Computed values

formula, symmetry, method, remark, heat of formation [eV/atom], expt.
BeMg3Te4, I-42m, DFT-PBEsol, -, -0.68, -
SnTi2Mg, P4/mmm, DFT-PBEsol, -, -0.21, -
Ti4Ru3Al, P4/mmm, DFT (r2SCAN), -, -0.71, -
In2Zn3Te2, R-3m, SevenNet-0 (machine-learned potential), doubtful: it relaxed to a cell whose proportions differ from the given one's by over 8%, -0.04, -
Mg3Y2Mn, P4/mmm, MACE-MPA-0 (machine-learned potential), -, 0.07, -
SrAg4P2, R-3m, DFT (LDA), -, -0.33, -
Zr3HfC, Pm-3m, TM, -, -0.29, -
Ru2LaSi2N, I4/mmm, optB88-vdW, -, -0.91, -
ZnTi2La, P4/mmm, hybrid DFT (HSE06), doubtful: it includes the strain energy of another functional's geometry, 0.19, -
ZnMo2Ti3, Cmmm, DFT (LDA), doubtful: it includes the strain energy of another functional's geometry, -0.17, -
Mg2Ba2As2O, I4/mmm, DFT-PBEsol, -, -1.47, -
Rh4Mn, I4/m, DFT-PBEsol, not the ground state, -0.06, -
NaAg2AlF6, Fm-3m, PET-MAD-S 1.6 (machine-learned potential), -, -2.65, -
ordered Zr0.25Ti0.75Te2, R-3m, r2SCAN+D3(BJ), -, -0.86, -
ZnMn3N antiperovskite, -, DFT-PBEsol, -, -0.30, -
RbTlSe, R3m, vdW-DF-C09, -, -0.82, -
ordered Cd0.5Zn0.5AlInO4, Cm, DFT (LDA), doubtful: it includes the strain energy of another functional's geometry, -2.19, -
LiZn9, P4/mmm, hybrid DFT (HSE06), -, -0.02, -
CsCu2VS4, Ama2, optPBE-vdW, -, -0.99, -
HfLuB4, Pmmm, hybrid DFT (HSE06), doubtful: it includes the strain energy of another functional's geometry, -0.91, -
ZrSeS, P2/m, r2SCAN+D3(BJ), -, -1.73, -
NaKTeBr4Cl2, C2, PET-OMAD-S+D3(BJ) (machine-learned potential), doubtful: it relaxed to a cell whose proportions differ from the given one's by over 8%, -1.22, -
AuGdSTe, R-3m, MS-B86bl, doubtful: it includes the strain energy of another functional's geometry, -1.13, -
ordered Ba0.5Sr0.5Zn2O3, C2/m, DFT (r2SCAN), -, -2.03, -
Cu3Al, I4/mmm, DFT (r2SCAN), -, -0.20, Cu3Al (phase not stated): formation enthalpy = -16.8 kcal/mol (298 K)
CaRhSi, P4/nmm, DFT-PBEsol, -, -0.87, -
InTlFrCl3, Cmmm, PET-MAD-S 1.6 (machine-learned potential), -, -1.41, -
ordered Ga0.5In0.5As0.5P0.25Sb0.25, P2, optPBE-vdW, -, -0.20, -
AlInZrY, P4mm, r2SCAN+D3(BJ)-ATM, -, -0.41, -
Hf2BiNaO6, Imm2, DFT (LDA), doubtful: it includes the strain energy of another functional's geometry, -3.03, -
NiRhAl2, R3m, hybrid DFT (HSE06), -, -0.32, -
ZnPd2Hf3, P4mm, optB86b-vdW, doubtful: it includes the strain energy of another functional's geometry, -0.51, -